Simulation summary

PET-OMat-S (machine-learned potential) predicts that ordered NiGe$_{0.5}$Si$_{0.5}$ (Pmc2$_1$) has a formation energy of -0.36 eV per atom.
optB86b-vdW gives Cu$_2$Pt (R32) (remark: doubtful: it includes the strain energy of another functional's geometry) a formation energy of -0.09 eV per atom.
DFT-PBE gives BeSiN2 (P-6m2) (remark: doubtful: it includes the strain energy of another functional's geometry) a formation energy of -0.14 eV per atom.
PBE+U gives KMn$_4$Fe$_3$O$_{12}$ (Im-3) a formation energy of -1.72 eV per atom.